Calculated properties

Compound	System	Theory	Remark	Mean out-of-plane polar cation-anion offset in the bulk [Å]
a shorted capacitor of polar (Pca21) Hf0.5Zr0.5O2 (001) between Ti-ended TiN(111) electrodes	8 cation planes thick, ordered alloy, rock-salt TiN strained to fit the film, single domain, polarization counted from cubic fluorite, with Ge in place of all the outermost cations at its top interface, polarized away from the top interface	r²SCAN+rVV10	not checked against measurements; the film became distorted at an interface	0.29
shorted capacitor of wurtzite Al0.67Sc0.33N (0001) on Ti-ended TiN(111) and under W(110)	8 cation planes thick, ordered alloy with zigzag chains of the rarer cation, rock-salt TiN and bcc W strained to fit the film, abrupt single-domain model, polarized away from the top interface	r²SCAN+rVV10	not checked against measurements	0.50
shorted FeCAP made of (001)-oriented Pca21 ZrO2 and (111)-oriented, carbon-terminated TiC electrodes	8 cation planes thick, rock-salt TiC strained to fit the film, single domain, polarization counted from cubic fluorite, polarity named as it started	r²SCAN+rVV10	not checked against measurements	0.29